Task: estimate the MACE-MPA-0 (machine-learned potential) result for CuPt-ordered InGaP<sub>2</sub>.
Answer: formation energy from the elements -0.30 eV/atom

Q: What does HSE06 give for Ti<sub>2</sub>NbN<sub>3</sub> in #71?
A: The formation energy from the elements is -1.58 eV/atom.

Q: What does MACE-MPA-0 (machine-learned potential) give for SrLaZr2O6 in I-42m?
A: The formation energy from the elements is -3.37 eV/atom.

Task: estimate the PET-OMat-S+D3(BJ) (machine-learned potential) result for KNbSe<sub>2</sub> in #194.
Answer: formation energy from the elements -1.05 eV/atom

Q: What does PBEsol give for Cu<sub>6</sub>SnWSe<sub>8</sub> in #216?
A: The formation energy from the elements is -0.28 eV/atom.

Task: estimate the HSE06 result for Sr<sub>2</sub>ZnHg<sub>3</sub>Al<sub>4</sub> in #38.
Answer: formation energy from the elements -0.34 eV/atom

Q: What does HSE06 give for Mn<sub>2</sub>InGa in #123?
A: The formation energy from the elements is -0.06 eV/atom.

Q: What does HSE06 give for Ba<sub>4</sub>CuPdO<sub>6</sub> in #12?
A: The formation energy from the elements is -1.99 eV/atom.

Q: What does vdW-DF2 give for TiTaSnSe<sub>6</sub> in #156?
A: The formation energy from the elements is -0.66 eV/atom.

Task: estimate the HSE06 result for BaBiO<sub>2</sub>I in #63.
Answer: formation energy from the elements -1.90 eV/atom

Task: estimate the PET-MAD-S 1.6 (machine-learned potential) result for Ti<sub>3</sub>Ta<sub>3</sub>Al<sub>2</sub>C<sub>4</sub> in #156.
Answer: formation energy from the elements -0.83 eV/atom

Task: estimate the r2SCAN+rVV10 result for LaIr<sub>3</sub>Rh<sub>2</sub> in #191.
Answer: formation energy from the elements -0.37 eV/atom

Task: estimate the LDA result for Hf3SeS2 in Cmcm (remark: doubtful: it includes the strain energy of another functional's geometry).
Answer: formation energy from the elements -1.52 eV/atom

Task: estimate the vdW-DF2 result for Mo<sub>2</sub>RhCu in #123.
Answer: formation energy from the elements 0.08 eV/atom

Task: estimate the AM05 result for Pt<sub>5</sub>InSi in #123.
Answer: formation energy from the elements -0.56 eV/atom

Task: estimate the LDA result for ZnGeSe<sub>3</sub> in #148 (remark: doubtful: it relaxed to a cell whose proportions differ from the given one's by over 8%).
Answer: formation energy from the elements -0.25 eV/atom

Task: estimate the HSE06 result for Nb2IrCo5 in Amm2.
Answer: formation energy from the elements 0.16 eV/atom

When HgSe (sphalerite, F-43m) is measured, the formation enthalpy is -58.6 kJ/mol.
Q: What does r2SCAN+D3(BJ) give for mercuric selenide in #62?
A: The formation energy from the elements is -0.21 eV/atom.

Q: What does OFR2 give for Ba<sub>2</sub>Cd<sub>2</sub>Au<sub>4</sub>ZnHg in #21 (remark: doubtful: it includes the strain energy of another functional's geometry)?
A: The formation energy from the elements is -0.51 eV/atom.

Task: estimate the rSCAN result for MgK<sub>2</sub>ZnF<sub>6</sub> in #225.
Answer: formation energy from the elements -3.24 eV/atom

Q: What does PET-OMAD-S (machine-learned potential) give for Au<sub>3</sub>BiTe<sub>4</sub> in #12?
A: The formation energy from the elements is -0.06 eV/atom.

Q: What does HSE06 give for NbRhSi in #216 (remark: doubtful: it includes the strain energy of another functional's geometry)?
A: The formation energy from the elements is -0.86 eV/atom.

Task: estimate the PET-MAD-S 1.6 (machine-learned potential) result for In<sub>7</sub>P<sub>2</sub>As<sub>3</sub>Sb<sub>2</sub> in #160.
Answer: formation energy from the elements -0.31 eV/atom

Q: What does PBEsol give for HfPtGe in #62?
A: The formation energy from the elements is -0.96 eV/atom.